formula; symmetry; lab value; method; energy of formation [eV per atom]
LaTiN₂; No. 62; -; GGA-PBEsol; -1.62
Sc2Zr6Ir; R-3; -; r2SCAN meta-GGA; -0.21
carborundum (SiC); No. 173; SiC (phase not stated): formation enthalpy -65.3 kJ/mol (298 K); HSE06 hybrid DFT; -0.19
ZrTeSe₂; No. 14; -; r2SCAN+rVV10; -1.13